[r2SCAN+U] SrZnMn(PO₄)₂ [P1̄], T/K = 300: cubic forces at classical thermal displacements percent of harmonic = 14, four phonon percent of heat carrying phonons scattering = 8, tunnelling percent of conductivity = 17
[r2SCAN+U] CaMn₃O(PO₄)₃ [P2₁/m], T/K = 600: cubic forces at classical thermal displacements percent of harmonic = 19, four phonon percent of heat carrying phonons scattering = 26, tunnelling percent of conductivity = 60
[r2SCAN] Na2NpPuN4 [P2/m], at 600 K: cubic forces at classical thermal displacements percent of harmonic = 19, four phonon percent of heat carrying phonons scattering = 14, tunnelling percent of conductivity = 13
[r2SCAN] Ca₃Lu₄O₉ [R3], T/K = 300: cubic forces at classical thermal displacements percent of harmonic = 16, four phonon percent of heat carrying phonons scattering = 11, tunnelling percent of conductivity = 13
[r2SCAN] In4Sn3O12 [P1], at 600 K: cubic forces at classical thermal displacements percent of harmonic = 20, four phonon percent of heat carrying phonons scattering = 24, tunnelling percent of conductivity = 42
[r2SCAN] Yb2Si2O7 [C2/m], at 600 K: cubic forces at classical thermal displacements percent of harmonic = 19, four phonon percent of heat carrying phonons scattering = 21, tunnelling percent of conductivity = 11
[r2SCAN] CaHfWO6 [P-31c], at 600 K: cubic forces at classical thermal displacements percent of harmonic = 20, four phonon percent of heat carrying phonons scattering = 13, tunnelling percent of conductivity = 26
[r2SCAN] Ag₅MgSbO₆ [P3̄1c], T/K = 300: cubic forces at classical thermal displacements percent of harmonic = 19, four phonon percent of heat carrying phonons scattering = 23, tunnelling percent of conductivity = 17